DFT results

Calculations on Li3InSiTeSe4 (space group P21) with r2SCAN yield a formation energy of -0.92 eV/atom.

With r2SCAN, we obtain for Y5Pd14 (space group C2/m) a formation energy of -0.85 eV/atom.

With r2SCAN+rVV10, we obtain for LiSn2O3(OH)3 (space group Pmn2_1) a formation energy of -1.67 eV/atom.

With r2SCAN, we obtain for BaInGe4N7 (space group P6_3mc) a formation energy of -0.37 eV/atom.

Calculations on Rb2Ba10Si4O19 (space group P4/m) with r2SCAN yield a formation energy of -2.99 eV/atom.

With r2SCAN, we obtain for Ba2Zr2TiO8 (space group Cm) a formation energy of -3.50 eV/atom.

With r2SCAN+rVV10, we obtain for Li3BiMg2O6 (space group Fddd) a formation energy of -2.17 eV/atom.

Calculations on YSc15SnSi15O56 (space group R-3c) with r2SCAN yield a formation energy of -3.32 eV/atom.

With r2SCAN, we obtain for K2Pt4H (space group R3m) a formation energy of -0.27 eV/atom.

Calculations on Cs2Ru8Ir4Al7Ge3Si2 (space group I4/mmm) with r2SCAN+rVV10 yield a formation energy of -0.62 eV/atom.

With r2SCAN+rVV10, we obtain for Cs3SbO3 (space group P213) a formation energy of -1.71 eV/atom.

With r2SCAN, we obtain for Na3GaO2(O2) (space group P-1) a formation energy of -1.53 eV/atom.

With r2SCAN, we obtain for Lu2Si2O7 (space group P4_32_12) a formation energy of -3.48 eV/atom.

With revTPSS, we obtain for D023-ZrGa3 (space group I4/mmm) a formation energy of -0.61 eV/atom.

With r2SCAN, we obtain for TaO2I (space group Cmcm) a formation energy of -2.35 eV/atom.

Calculations on KBaHf6N9 (space group P312) with r2SCAN yield a formation energy of -1.73 eV/atom.

When CdSiAs2 (I-42d) is measured, the formation enthalpy is -74.5 kJ/mol. Calculations on CdSiAs2 (space group Pna2_1) with r2SCAN yield a formation energy of -0.20 eV/atom.

Measurements on Ca2Al2O5 (phase not stated) find a formation enthalpy of -704 kcal/mol (298 K). Calculations on Ca2Al2O5 (space group Pmna) with r2SCAN yield a formation energy of -3.13 eV/atom.

Calculations on Sc5Te4Se4 (space group P1) with r2SCAN+rVV10 yield a formation energy of -1.59 eV/atom.

Calculations on Na3Fe3Te2O12 garnet with r2SCAN+rVV10 yield a formation energy of -1.62 eV/atom.

Calculations on Ru9Al7 (space group Pm-3m) with r2SCAN yield a formation energy of -0.60 eV/atom.

Calculations on SnGeO4 (space group Cmmm) with B3LYP yield a formation energy of -1.60 eV/atom.

Calculations on NaTeOF5 (space group P1) with r2SCAN+rVV10 yield a formation energy of -2.23 eV/atom.

With HSE06, we obtain for Na3Ag3As2 (space group R-3m) a formation energy of -0.32 eV/atom.

Calculations on SrRhAl2 (space group Cmcm) with r2SCAN yield a formation energy of -0.68 eV/atom.

With r2SCAN, we obtain for YZrSb (space group I4/mmm) a formation energy of -0.94 eV/atom.

With r2SCAN, we obtain for Fe9GaGe2 (space group I4/mmm) a formation energy of -0.04 eV/atom.

Calculations on NdCoSi (space group P4/nmm) with r2SCAN+rVV10 yield a formation energy of -0.66 eV/atom.

With r2SCAN, we obtain for Ca3Mo2O7 (space group Cmc2_1) a formation energy of -2.70 eV/atom.

Calculations on Hg2ZnBr2Cl2 (space group C2) with r2SCAN+rVV10 yield a formation energy of -0.84 eV/atom.

With r2SCAN, we obtain for Li4Zn5Ga2SiAs8 (space group P-42m) a formation energy of -0.48 eV/atom.

With r2SCAN, we obtain for Fe2Pt3Bi (space group I4/mmm) a formation energy of -0.29 eV/atom.